MgAl2O4 spinel [Fd-3m], W on Al's site by DD-RSH-CAM → distance from the W atom to its nearest neighbour, O (charge 0) 2.09 Å, displacement of the W atom from the lattice site (charge 0) 0.00 Å, distance from the W atom to its nearest neighbour, O (charge -1) 2.14 Å, displacement of the W atom from the lattice site (charge -1) 0.01 Å, distance from the W atom to its nearest neighbour, O (charge -2) 2.17 Å, displacement of the W atom from the lattice site (charge -2) 0.24 Å